[RPBE//rev-vdW-DF2] the reaction CH3C(O)2CHC(CH)O* → CH3C(O)2CHC(C)O* + H* on Ru(10-11) (remark: not checked against measurements): reaction energy (each species adsorbed separately) = -0.50 eV
[rev-vdW-DF2] CCHCHCHC(C)O* → CCHCHCC(C)O* + H* on Ir(211) (remark: not checked against measurements): reaction energy (each species adsorbed separately) = -0.13 eV
[r2SCAN on r2SCAN+rVV10 geometries] hydrogenated amorphous SiC with 42 atomic percent hydrogen (simulated as Si40C44H60), reaction Si-Si + HCl → Si-Cl + H-Si of one molecule with one Si-Si bond, for cleavage of one typical 2.4 Å bond between the Si under attack (bound to 1 H, 1 C, 2 Si) and the departing Si (bound to 3 C, 1 Si, at 89°, 111° and 119° to that bond) (remark: the same calculation in r2SCAN+rVV10 missed its lab check on reaction energies; the glass is a bond-switching model): reaction energy (from the free gas and the empty glass, negative if favourable) = 0.85 eV
[HSE06-D3(BJ)//r2SCAN+rVV10] amorphous Si3N4 surface with 4.3 NH2 nm⁻² and 4.3 NH nm⁻², reaction [C8H17O3P]H* + MoCl5 → [C8H17O3P]MoCl4* + HCl at a full inhibitor layer of octylphosphonic acid (bound by OctPO3H2 + NH2* → PC8H18O3* + NH3; 4.3 per nm²), less one molecule per cell,, 1.16 nm² supercell (remark: not checked against measurements; a chelated product may be lower; its edge-sharing tetrahedra may be unusually reactive; one patch of a glass that a learned potential made; the reference layer relaxed to a lower form; the separated products may be too high; the slab has a lower form): reaction energy (from the separated reactants to the separated products) = 0.50 eV
[rev-vdW-DF2] splitting of adsorbed Al(N(CH3)2)(C2H5) into surface-bound Al(N(CH3)2) and C2H5 fragments on the aluminum-terminated (110) face of Al3Ta (remark: this method puts whole depositions too far uphill): reaction energy (each species adsorbed separately) = 0.79 eV
[optB88-vdW//rev-vdW-DF2] the reaction SiCl2* → SiCl* + Cl* on Si-terminated C49-TiSi2(021) (axes a < c < b) (remark: not checked against measurements): reaction energy (each species adsorbed separately) = -0.60 eV
[RPBE//rev-vdW-DF2] step HF* + O* → OH* + F* on the (111) facet of Rh (remark: not checked against measurements): reaction energy (each species adsorbed separately) = 0.43 eV
[r2SCAN+rVV10//rev-vdW-DF2] dissociation of adsorbed Mo(C6H6) into Mo* and C6H6* on Mo(110) (remark: this method puts whole depositions too far uphill): reaction energy (each species adsorbed separately) = 0.02 eV
[r2SCAN+rVV10//rev-vdW-DF2] elementary step MoO(NH2)(OH)* → MoO(H2O)(NH)* on β-Mo2N(001) with Mo/N termination (remark: this method puts whole depositions too far uphill): reaction energy (each species adsorbed separately) = 0.82 eV
[HSE06-D3(BJ)//r2SCAN+rVV10] amorphous SiO2 with 4.1 OH/nm², reaction O-H* + O-WCl4* → (O)2WCl3* + HCl (later ligand exchange; following O-H* + WCl5 → O-WCl4* + HCl; the grafted W is bonded to one O and one OH of the surface), 1.45 nm² surface cell (remark: not checked against measurements; one patch of a glass that a learned potential made): reaction energy (to the separated products) = 0.97 eV, reaction energy (to the separated products, at the best site found) = 0.90 eV, reaction energy (to the adsorbed products, before desorption) = 0.64 eV, desorption energy of the gaseous product = 0.33 eV
[optB88-vdW//rev-vdW-DF2] SiBr2N(CH3)2_ads → SiBrN(CH3)2_ads + Br_ads on silicon-terminated tetragonal WSi2(112) (remark: not checked against measurements): reaction energy (each species adsorbed separately) = -0.18 eV
[optB88-vdW//r2SCAN+rVV10] W(110) (clean surface), reaction MoO2Cl2 → MoO2Cl* + Cl* at a full inhibitor layer of aniline (bound by aniline → C6H6N* + ½ H2; 2.0 per nm²), 1.48 nm² supercell (remark: not checked against measurements): reaction energy (from the separated reactants to the adsorbed products) = -4.44 eV
[rev-vdW-DF2//r2SCAN+rVV10] Cu(111) (clean surface), reaction SiH2I2 → SiH2I* + I* at a full inhibitor layer of butanethiol (bound by BuSH → C4H9S* + ½ H2; 6.1 per nm²), less one molecule per cell,, 1.48 nm² supercell (remark: not checked against measurements): reaction energy (from the separated reactants to the adsorbed products) = -0.29 eV
[r2SCAN+rVV10] amorphous MoO3 surface bearing 4.1 OH groups per square nanometer, a model of the native oxide on Mo metal, reaction SiMe2(NMe2)2 → SiMe2(NMe2)* + NMe2* (SiMe2(NMe2)2 = bis(dimethylamino)dimethylsilane), 1.46 nm² supercell (remark: not checked against measurements; one patch of a glass that a learned potential made): reaction energy (from the separated reactants to the adsorbed products) = -1.52 eV
[RPBE//rev-vdW-DF2] Ni(CH2CHCH2)2* + H* -> Ni(CH2CHCH2)* + CH3CHCH2* step on the Si-terminated NiSi2(111) slab (remark: this method puts whole depositions too far uphill): reaction energy (each species adsorbed separately) = -0.85 eV
[HSE06-D3(BJ)//r2SCAN+rVV10] amorphous Al2O3 with 7.2 OH/nm², reaction Mo(C6H6)2 → Mo(C6H6)* + C6H6, 1.11 nm² supercell (remark: not checked against measurements; a structure isn't fully relaxed; one patch of a glass that a learned potential made; other bonds change too; the slab has a lower form): reaction energy (from the separated reactants to the separated products) = 0.70 eV
[rev-vdW-DF2] reaction chain-C6* → CCCCC* + C* on Al-terminated γ-TiAl(110), chain-C6: a chain of bare carbon atoms (remark: not checked against measurements): reaction energy (each species adsorbed separately) = -0.26 eV
[RPBE//rev-vdW-DF2] dissociation of SiH2Br* into SiH2* and Br* on the Si-terminated TiSi(210) surface (lattice parameters b < c < a) (remark: not checked against measurements): reaction energy (each species adsorbed separately) = -0.16 eV
[RPBE//rev-vdW-DF2] Al3Sc(111) surface reaction H2O(ad) + O(ad) → 2 OH(ad) (Al/Sc termination) (remark: not checked against measurements): reaction energy (each species adsorbed separately) = 0.12 eV
[rev-vdW-DF2 on r2SCAN+rVV10 geometries] LaAlO3 with an amorphous structure, reaction La-O + HF → La-F + H-O of one molecule with one La-O bond, one representative site: d(La–O) = 2.5 Å, attacked La neighbors 6 O, leaving O neighbors 1 Al + 3 La, ∠La–O–X = 94°, 98°, 141° from this bond (remark: the same calculation in r2SCAN+rVV10 missed its lab check on reaction energies; a learned potential made the glass; other bonds change too; the search is unsure in glasses with a metal; the molecule falls apart with no barrier): reaction energy (from the free gas and the empty glass, negative if favourable) = -1.01 eV
[r2SCAN+rVV10//rev-vdW-DF2] Si2H6 + Cl → SiH3SiH2 + HCl reaction with all species adsorbed on Ni/Si-terminated NiSi(111) (remark: not checked against measurements): reaction energy (each species adsorbed separately) = 0.82 eV
[optB88-vdW//rev-vdW-DF2] reaction C5H6* → C5H5* + H* on the Si-terminated NbSi2(10-12) surface (remark: not checked against measurements): reaction energy (each species adsorbed separately) = 0.03 eV
[PBE0-D3(BJ) on r2SCAN+rVV10 geometries] methyl-terminated OSG (SiCOH) with Me/Si = 1.0 (Si22C22O33H66 cell), reaction Si-CH3 + H2O → Si-OH + CH4 of one molecule with one Si-CH3 bond, attack at the Si of one SiO3C1 unit, 1.84 Å bond taken as typical, leaving C attached to 3 H and 1 Si at 111°, 111° and 111° to this bond (remark: the same calculation in r2SCAN+rVV10 missed its lab check on reaction energies; the glass is a bond-switching model): reaction energy (from the free gas and the empty glass, with the by-product removed to the gas, negative if favourable) = -1.10 eV
[rev-vdW-DF2//r2SCAN+rVV10] pristine tetragonal SrTiO3(001) with SrO termination, etch step PF3(g) → F (on 3 Sr and 1 Ti) + PF2 (on 1 O and 2 Sr) (PF3 breaking its P-F bond), 1.21 nm² surface cell (remark: not checked against measurements): reaction energy (from the separated reactants to the product) = -2.87 eV
[r2SCAN+rVV10] hydroxylated monoclinic HfO2(-111) with 2.3 terminal and 2.3 bridging OH/nm², reaction O-H* + O-Hf(C5H5)(NMe2)2* → (O)2Hf(C5H5)(NMe2)* + HNMe2 (later ligand exchange; following O-H* + HfCp(NMe2)3 → O-Hf(C5H5)(NMe2)2* + HNMe2; the grafted Hf is bonded to two O of the surface), 1.31 nm² surface cell (remark: not checked against measurements): reaction energy (to the separated products) = 0.96 eV, reaction energy (to the adsorbed products, before desorption) = 0.35 eV, desorption energy of the gaseous product = 0.61 eV
[r2SCAN+rVV10//rev-vdW-DF2] reaction Co(tmeda)Cl* → CoCl* + tmeda* on Al/Co-terminated CoAl(110), tmeda: tetramethylethylenediamine (remark: this method puts whole depositions too far uphill; the energy of spin polarization is rev-vdW-DF2's; the program warned about an electronic state; the slab's lower magnetic state isn't used): reaction energy (each species adsorbed separately) = 0.60 eV
[r2SCAN+rVV10//rev-vdW-DF2] reaction Si2Cl6* → 2 SiCl3* on Ni-terminated δ-Ni2Si(100) (axes b < a < c) (remark: not checked against measurements): reaction energy (each species adsorbed separately) = -2.19 eV
[rev-vdW-DF2] the reaction CH3N(CH2)CH3* → CH3N(CH2)CH2* + H* on Ni(111) (remark: not checked against measurements): reaction energy (each species adsorbed separately) = -0.02 eV
[r2SCAN+rVV10] amorphous SiBCN with 8% H (modelled as Si28B24N54C8H10), reaction Si-C + HF → Si-F + H-C of one molecule with one Si-C bond, at one 1.77 Å bond picked for a low product, with the attacked Si bonded to 2 N and 1 C, and the leaving C to 1 B and 2 Si at angles of 110° and 117° to the bond (remark: this method missed its lab check on reaction energies; the glass is a bond-switching model; other bonds change too; this glass's gap and easiest reactions may be those of defects; the molecule splits at another bond first; the attacked bond doesn't fully break): reaction energy (from the free gas and the empty glass, negative if favourable) = -3.54 eV
[optB88-vdW//rev-vdW-DF2] surface dissociation step CH3CH(CH3)CH3* + * → CH3C(CH3)CH3* + H* on Hf/N-terminated HfN(100) (remark: not checked against measurements; the program warned about an electronic state): reaction energy (each species adsorbed separately) = -0.28 eV
[r2SCAN+rVV10//rev-vdW-DF2] reaction Co(iPr-amd)* → Co* + iPr-amd* on Si-terminated CoSi2(111), iPr-amd: N,N'-diisopropylacetamidinate (remark: this method puts whole depositions too far uphill): reaction energy (each species adsorbed separately) = -0.12 eV
[r2SCAN+rVV10] wurtzite CoO(0001) with 5.7 bridging OH per nm² (a model of cobalt's native oxide), reaction O-H* + HfCl4 → O-HfCl3* + HCl at a full inhibitor layer of aniline (bound by aniline + OH* → C6H6N* + H2O; 3.6 per nm²), less one molecule per cell,, 1.40 nm² cell (remark: not checked against measurements): reaction energy (from the separated reactants to the separated products) = -1.53 eV